DFT results

GaP (F-43m), O on P's site at the Ga core of the 30° Shockley partial, Burgers vector 1/6⟨112⟩, line along ⟨110⟩, glide plane (111), core structure: glide set, with its core atoms paired along the line, one defect per 15.4 Å of line; DFT (r2SCAN); distance from O to its nearest atom (at the core, charge +1): 1.94 Å; Löwdin charge of O (at the core, charge +1): -0.68 e; distance of its best site from the core's centre (charge +1): 3.0 Å; excess Voronoi volume of its best site in the clean core (charge +1): -0.3 %